Simulation summary

Within RPBE, Cl on the N site at the (11-21) twin boundary in WC-type TaN (A = 0.66 nm² per solute) (remark: not checked against measurements) is found to have a Rice-Wang change in work of separation per solute atom, solute left in its as-cleaved position (negative if embrittling) of -4.39 eV.
Within r2SCAN, B occupying an interfacial Si site in the coincidence-matched Si-terminated NiSi2(111)/Ta-terminated WC-type TaN(0001) heterostructure (solute coverage 1 atom per 0.88 nm², 7:12 coincidence cell, 10.9° rotation, TaN strained -1% and -1%) (remark: this method missed its lab check; an idealized interface, with no sites tried inside the TaN; the host has moments that may be an artifact; the conductor would break within itself first) is found to have a Rice-Wang change in cleavage work per impurity atom (negative when embrittling), impurity left on the TaN side of the cleaved interface of 0.28 eV and a change in interfacial work of separation ΔW_sep per area, solute on the TaN side after fracture of 0.05 J/m2.